Benchmark for SmCo4B4 (P42/n)

Lattice constant c: calculated: GGA-PBE 3.798 Å | measured: 3.824 Å (298 K)
Lattice constant a: calculated: GGA-PBE 7.009 Å | measured: 7.037 Å (298 K)